Simulation summary

According to optB88-vdW on rev-vdW-DF2 geometries, an ordered monolayer of the amine C4H11N (R-NH2 → RNH2*, R = butyl) on Ta(110) (clean surface) (5.21 molecules per nm², 2 per cell) (remark: not checked against measurements) has an energy change per molecule on reaction of the gas with the uncoated surface (negative if energy is released) of -1.31 eV.

According to rev-vdW-DF2, an ordered monolayer of the carboxylic acid C5H10O2 (R-COOH → RCOO* + H*, R = butyl, H* on a surface anion) on alpha-phase Al2O3 with a clean exposed (1-102) plane (2.74 molecules per nm², 2 per cell) (remark: not checked against measurements) has an energy change per molecule on reaction of the gas with the uncoated surface (negative if energy is released) of -3.20 eV and an areal reaction energy ΔE/A (uncoated surface and gas as reference, ΔE < 0 favorable) of -8.8 eV/nm².

According to BEEF-vdW on rev-vdW-DF2 geometries, an ordered monolayer of the carboxylic acid C5H10O2 (R-COOH → RCOO* + ½ H2, R = butyl) on Re(0001) (clean surface) (3.81 molecules per nm², 1 per cell) (remark: not checked against measurements) has an energy change per molecule on reaction of the gas with the uncoated surface (negative if energy is released) of -1.26 eV and a work function Φ of the uncoated substrate of 5.24 eV.

According to rev-vdW-DF2, an ordered monolayer of the phosphonic acid C7H9O3P (R-PO(OH)2 → RPO3H* + H*, R = benzyl, H* on a surface anion) on adsorbate-free anatase TiO2(101) (5.17 molecules per nm², 2 per cell) (remark: not checked against measurements; protons moved, so the layer isn't quite the equation's product) has an energy change per molecule on reaction of the gas with the uncoated surface (negative if energy is released) of -1.94 eV and an areal reaction energy ΔE/A (uncoated surface and gas as reference, ΔE < 0 favorable) of -10.0 eV/nm².